Computed values

At the rev-vdW-DF2 level, the band of the bend of OH bonded to Si (mixed with the motion of the slab's own bonds; the 3rd highest in wavenumber of 3 such; one mode per cell) at the reacting site before the step O-H* + Si(nPr)(OMe)3 → O-Si(nPr)(OMe)2* + MeOH on a-SiO2 (4.1 OH/nm²) (simulation cell of 1.5 nm²) (remark: not checked against measurements; one small patch, and a learned potential made the glass; less sure, as it couples to atoms that were held) shows an infrared intensity (per cell, field normal to the surface) of 22 km/mol.

At the PBEsol level, the band of the umbrella of CH3 bonded to C (mixed with the antisymmetric deformation of CH3 bonded to C; the lower in wavenumber of 2 such; one mode per cell) at the reacting site before the step Et* + H* → C2H6 (earlier: C2H6 dissociates at a bond to H) on pristine Mo(110) slab (simulation cell of 1.1 nm²) (remark: not checked against measurements) shows an infrared intensity (per cell, field normal to the surface) of 5.9 km/mol.

At the PBEsol level, the band of the C-C stretch of CH2 bonded to C and Si (mixed with the C-C stretch of CH3 bonded to C; rock of CH3 bonded to C; the lower in wavenumber of 2 such; one mode per cell) at the reacting site after the step N-H* + Si(nPr)(OMe)3 → N-Si(nPr)(OMe)2* + MeOH on β-Si3N4(0001) with 6.0 NH2 and 6.0 NH per nm² (1.5 nm² cell) (remark: not checked against measurements; the product may have lower forms; rough, from few k-points) shows an infrared intensity (per cell, summed over both in-plane directions) of 17 km/mol.

According to PBEsol, the band of the Al-O stretch of OH bonded to Al (mixed with the bend of OH bonded to Al; motion of the slab's own bonds; 4 modes per cell) at the reacting site before the step O-H* + HfCl4 → O-HfCl3* + HCl on (10-10) surface of AlN with one OH group bonded to each outermost aluminum and one hydrogen atom to each outermost nitrogen (simulation cell of 0.9 nm²) (remark: not checked against measurements; rough, from few k-points) has an infrared intensity (per cell, summed over both in-plane directions) of 240 km/mol.

According to PBEsol, the band of the rock of CH3 bonded to N (the 3rd highest in wavenumber of 3 such; 2 modes per cell) at the reacting site after the step SiMe3(NMe2) → SiMe3* + NMe2* on bare Si(100), with buckled dimers (p(2×2)) (1.2 nm² cell) (remark: not checked against measurements; the product may have lower forms) has an infrared intensity (per cell, field normal to the surface) of 0.3 km/mol.

According to r²SCAN+rVV10, the band of the O-H stretch of hydrogen-bonded OH bonded to two Hf (the lower in wavenumber of 2 such; one mode per cell) at the reacting site before the step O-H* + O-HfCl3* → (O)2HfCl2* + HCl (earlier: HfCl4 binds at O-H and loses Cl as HCl; one surface proton had also moved) on hydroxylated monoclinic HfO2(001) slab carrying 7.6 bridging OH groups per square nanometer (simulation cell of 1.1 nm²) (remark: not checked against measurements) has an infrared intensity (per cell, field normal to the surface) of 0.2 km/mol.

At the r²SCAN+rVV10 level, the band of the symmetric Ru-C stretch of CH bonded to two C and Ru (one mode per cell) at the reacting site after the step RuCp2 → Ru(C5H5)* + C5H5* on Ir(111), with a quarter layer of O in fcc hollows (2×2) (1.0 nm² cell) (remark: not checked against measurements; the product may have lower forms) shows an infrared intensity (per cell, field normal to the surface) of 1.8 km/mol.

According to PBEsol, the band of the Al-O stretch of OH bonded to two Al and Hf (one mode per cell) at the reacting site before the step O-HfCl3* + H2O → O-HfCl2(OH)* + HCl (earlier: HfCl4 binds at O-H and loses Cl as HCl) on hydroxylated α-Al2O3(0001) surface with 15.3 bridging OH groups per nm² (simulation cell of 1.4 nm²) (remark: not checked against measurements; less sure, as it couples to atoms that were held) has an infrared intensity (per cell, field normal to the surface) of 11 km/mol.